We ran r2SCAN+rVV10 on the band of the O-C stretch of CH3 bonded to O (mixed with the Si-O stretch of O bonded to Hf and Si; 2 modes per cell) at the reacting site after the step O-H* + O-Hf(OMe)3* → (O)2Hf(OMe)2* + MeOH (earlier: Hf(OMe)4 monomer binds at O-H and loses OMe as MeOH) on amorphous SiO2 surface with 4.1 OH groups per nm² (1.5 nm² cell) (remark: not checked against measurements; one small patch, and a learned potential made the glass; the product may have lower forms) and found that its infrared intensity (per cell, field normal to the surface) is 500 km/mol.